Simulation summary

crystal & symmetry & case & functional & remark & result \\
\hline
Ru(0001) surface with a 1/4 ML p(2×2) oxygen adlayer in hcp hollow sites & - & C atom (in C6H5S; bonded to H and 2 C, and to O of the surface) of reacted PhSH (split into C6H5S (on O and Ru) and H (on Ru)), coverage = 0.99/nm2 & r²SCAN ΔSCF on r²SCAN+rVV10 geometries & not checked against measurements; other products may be lower & core-level C 1s binding-energy shift (relative to C bonded to H and 2 C in gaseous PhSH, C-C 1.39 to 1.40 Å, after adding the adsorbate-free surface's work function) 0.56 eV; initial-state part of the C 1s shift (relative to C bonded to H and 2 C in gaseous PhSH, C-C 1.39 to 1.40 Å, after adding the adsorbate-free surface's work function) 2.50 eV; final-state (screening) part of the C 1s shift (relative to C bonded to H and 2 C in gaseous PhSH, C-C 1.39 to 1.40 Å, after adding the adsorbate-free surface's work function) -1.94 eV \\
an N dangling bond (backed by two Ga and one Al) with added F near the interface of Al2O3 on Al0.25Ga0.75N(0001) & - & 1.3 Å into the Al0.25Ga0.75N from interface 2, the N face, (000-1), of Al0.25Ga0.75N against Al2O3 & HISS & one site in one model; the site was built around H, so may be tight; a lower structure may be missing; not checked against measurements & binding energy Eb referenced to an isolated F atom, positive for a bound state, with the defect charge unchanged at 0 2.32 eV; energy gain upon attaching an isolated fluorine atom with the electron chemical potential at the VBM of Al0.25Ga0.75N 2.32 eV \\
amorphous Ga-Zn-O with Ga:Zn = 5:1 & - & Ga atom (bonded to 5 O at 1.86 to 2.00 Å), undefected host, quenched structure no. 4 & HSE06 on r²SCAN geometries & such values missed their lab check; a learned potential made the glass & C_Q (e²qQ/h) of ⁷¹Ga -15.2 MHz \\
gaseous HfCl3(SMe) & - & name: trichloro(methanethiolato)hafnium & binary-encounter-Bethe (BEB) theory on G0W0 levels//ωB97X-D3(BJ) & not checked against measurements & maximum total EI cross section 21.0 Å²; E(σ_max) for electron-impact ionization 68 eV \\
polar orthorhombic (Pca21) ZrO2 with Ce on 12.5% of the cation sites & - & in-plane lattice fixed to the polar phase's (111) plane at 0% biaxial strain, most stable orientation of this phase, one Zr28Ce4O64 special quasirandom structure & r²SCAN+rVV10 & not checked against measurements & ΔE vs. polar Pca21 film 0.0 meV per formula unit \\
cleavage of the Ge–O bond by HF in water for the Ge(SiH3)3-OH cluster model of SiGe & - & direct mechanism with no adduct intermediate, 3 additional explicit waters, etchant concentration 1 mol/L & PBE0-D3(BJ)/SMD//B3LYP-D4 & this method missed its lab check & reactant-complex free energy at 25 °C, referenced to the free reactants 13.1 kJ mol⁻¹; free-energy barrier from the separated reactants at 25 °C for forming Ge–F and breaking Ge–O with 4 H transfers 68.5 kJ mol⁻¹; G_rel of the product complex (25 °C, reference: infinitely separated reactants) 10.7 kJ mol⁻¹ \\
elementary step CH3OH* → CH3O* + H* on the Al/Cu-terminated θ-CuAl2(101) surface & - & - & rev-vdW-DF2 & - & O-H bond length in the transition state (breaking bond) 1.38 angstrom; magnitude of the TS imaginary frequency with the slab atoms held fixed 1126 1/cm; q_Bader(ads) at the TS -0.63 e; ΔE_ZPE‡ for the forward reaction -0.20 eV \\
W-doped InGaZnO4 (R3m, 6.25% of Ga sites, 7.7×10²⁰ cm⁻³) & - & layered host with Ga and Zn in separate planes, neutral periodic dopants, undoped r2SCAN lattice kept, Wyckoff site symmetry 3m, no SOC & r²SCAN & not checked against measurements; another form is close in energy, and other methods may prefer it & fraction of the conduction band edge state on tungsten 0.7 %; minority-spin CBM minus majority-spin CBM 0.020 eV \\
monoclinic hafnium oxide & - & complex formed by a Lu-for-Hf substitution and a Sn-for-Hf substitution, charge +1, spin 1, about C1 symmetry, nucleus: Sn with 6 O at 2.00 to 2.14 Å, part of the defect, 4.49 Å from the atom with the most spin & HSE06 & - & Voronoi atomic spin population ρ -0.007 electrons; atomic s spin population ρs (PAW sphere) -0.003 electrons; site-projected net spin of p character (PAW sphere) -0.006 electrons; d-orbital spin population in the atom's PAW sphere -0.002 electrons \\
gaseous NbF5(NMe3) & - & name: pentafluoro(trimethylamine)niobium & PBE0-D3(BJ)//ωB97X-D3(BJ) & not checked against measurements & IP_vert 10.93 eV; ionization energy (adiabatic, cation in loosely held pieces) 8.47 eV; electron affinity (vertical) 0.62 eV; adiabatic electron affinity Eea 1.31 eV; first VDE of the corresponding monoanion 1.95 eV \\
reaction SiH2Cl2* → SiH2Cl* + Cl* on Si-terminated NbSi2(10-12) precovered with 3.9 N(CH3)2 per nm² & - & 1.53 nm² surface supercell & harmonic transition-state theory on RPBE//rev-vdW-DF2 & the barrier may be far too high, as the path may not begin at the reactant's lowest pose; the layer rearranges into a higher form than its reference, and a lower one may exist; getting through the layer probably has a higher barrier; the saddle is mainly another motion than the bond's breaking; further bonds break past the saddle & base-10 logarithm of the reaction probability per incident gas molecule at 300 °C, if not blocked by the layer -16.5 \\
amorphous In-Ga-Zn oxide (In:Ga:Zn = 1:2:1) & - & O atom (bonded to 2 In and 1 Ga at 1.83 to 2.16 Å), defect-free, quenched sample 7 & r²SCAN & such values missed their lab check; a learned potential made the glass & ¹⁷O quadrupole coupling C_Q (eQV_zz/h) 5.54 MHz; asymmetry parameter η of the electric field gradient tensor 0.21 \\
SiH3SiH2 adsorbed on the silicon-terminated (112) face of tetragonal MoSi2 already covered with 8.1 chlorine atoms per square nanometer & - & 1.24 nm² surface supercell & optB88-vdW//rev-vdW-DF2 & the same calculation in rev-vdW-DF2 missed its lab check on clean surfaces; the surface itself rearranges; the layer rearranges into a higher form than its reference, and a lower one may exist; the layer has a lower arrangement that the search missed; may include a further rebuilding of the surface & E_f (vs. SiH4(g), H2(g)) 0.27 eV; ΔE_ads relative to the clean surface (positive = weaker adsorption) 1.20 eV \\
molybdenum (Mo) & Im-3m, No. 229 & (100) cleavage through a layer of substitutional Ge on Mo sites, germanium sheet concentration 2.52/nm², equivalent to 1 in every 4 primitive planar cells, neutral supercell, split at an interlayer distance of 1.58 Å & r²SCAN & not checked against measurements; r2SCAN probably overstates the clean faces' magnetism & change in work of separation per Ge solute atom vs. the undoped crystal, without surface relaxation -2.23 eV; ideal cleavage strength (rigid separation) 39.1 GPa; relative change in peak traction with respect to the pure crystal -8.8 % \\
Ti(CH3CH(CH3)O)3(SiH3) + SiH3OCH(CH3)2 product channel of the gas-phase Ti(CH3CH(CH3)O)4 + Si2H6 reaction & - & - & ωB97M-V//ωB97X-D3(BJ) & not checked against measurements & heat of reaction ΔH at 298 K 43.4 kJ mol⁻¹; ΔG_rxn (100 °C, 1 bar) 30.8 kJ mol⁻¹; ΔG_rxn (200 °C, 1 bar) 27.5 kJ mol⁻¹; ΔG_rxn (300 °C, 1 bar) 24.1 kJ mol⁻¹; ΔG_rxn (400 °C, 1 bar) 20.8 kJ mol⁻¹ \\
α-quartz germanium dioxide & - & complex formed by an Y-for-Ge substitution and H in an interstitial position, defect charge of 0 & r²SCAN & - & 2-atom average of the Ge net atomic charge (Bader) at 4.1 Å from the defect center 2.51 e; atoms-in-molecules (AIM) charge of one germanium atom 4.2 Å from the defect's center 2.48 e; atoms-in-molecules (AIM) charge of one oxygen atom 4.2 Å from the defect's center -1.27 e \\
silicon carbodiimide nitride (Si2CN4) & Aea2, No. 41 & In-for-C substitution & DD-RSH-CAM & - & d_min(In–N), q = +3 2.12 angstrom; In dopant offset from the lattice site at q = +3 2.30 angstrom; d_min(In–N), q = +2 2.03 angstrom; In dopant offset from the lattice site at q = +2 1.92 angstrom; d_min(In–N), q = +1 1.92 angstrom; In dopant offset from the lattice site at q = +1 1.49 angstrom \\
α-Al2O3 & R-3c & interstitial Ru, charge -1, spin 1/2, about C1 symmetry, nucleus: O with 4 Al at 1.88 to 2.11 Å and 1 Ru at 2.52 Å, 2.52 Å from the atom with the most spin & r²SCAN on HSE06 geometries & this charge is never the stable one & ¹⁷O quadrupole coupling constant 2.37 MHz; Voronoi atomic spin population ρ 0.032 electrons \\
Sr/Si co-substituted wurtzite GaN with cation-site fractions of 25% Sr and 25% Si & - & stress-free, Ga24Sr12Si12N48 SQS supercell, one configuration & r²SCAN+rVV10 & not checked against measurements & ε⊥(0) relative to c at fixed strain 12.72; static relative permittivity εr along c at constant strain 15.24 \\
α-cristobalite SiO2(101) with OSiMe3 and OH coverages of 2.4 and 2.4 nm⁻² & - & Al atom (bonded to C and 2 Cl, and to O of the surface) of intact adsorbed AlMeCl2, coverage = 0.61/nm2 & HSE06 ΔSCF on r²SCAN+rVV10 geometries & not checked against measurements; one of several forms of this termination & core-level Al 2p3/2 binding-energy shift (relative to Al bonded to C and 2 Cl in gaseous AlMeCl2) -2.18 eV \\
hexagonal lanthanum oxide & - & complex formed by a Ge-for-La substitution and an O interstitial, charge +2, spin 1/2, about C1 symmetry, nucleus: O with 1 Ge at 1.77 Å and 3 La at 2.64 to 2.65 Å, 2.71 Å from the atom with the most spin & HSE06 & - & ¹⁷O A-tensor eigenvalue of smallest magnitude 0.43 MHz; ¹⁷O A-tensor eigenvalue of intermediate magnitude 0.74 MHz; ¹⁷O HFC principal value Aii (greatest in magnitude) -10.5 MHz; core contribution to the ¹⁷O Fermi contact term 2.80 MHz \\
trimolybdenum silicide (Mo3Si) & Pm-3n, No. 223 & P in an interstitial position, another low-energy configuration, P with 5 Mo and 2 Si neighbors and 1.22 Å from the closest Mo site of the perfect crystal, host Mo pushed off-site & r²SCAN+rVV10 on rescaled r²SCAN geometries & not checked against measurements & ΔE vs. r2SCAN ground-state site (P coordinated by 1 Si + 3 Mo, off-site host Si), excl. ZPE 0.10 eV \\
clean Si(111) (2×2) reconstructed with adatoms & - & reaction SiCl4(g) → SiCl3* + Cl* (dissociative adsorption; SiCl3 goes to the Si rest atom and Cl to the Si adatom) at an adatom and the nearest rest atom (bare Si and bare Si), 1.54 nm² surface cell & rev-vdW-DF2//r²SCAN+rVV10 & not checked against measurements & E_ads before reaction (negative = bound) -0.54 eV; E_rxn of the product vs. separated reactants -2.28 eV \\
3C-silicon carbide & - & Li-for-Si substitution, neutral defect with 3 unpaired electrons & r²SCAN + T-matrix & not checked against measurements; leaves out scattering by the defect's spin or reorientation; the change in the bonds probably reaches beyond the atoms calculated & lowest resonant phonon-scattering frequency, sharp or broad, from the scattering phase shifts 7.0 THz \\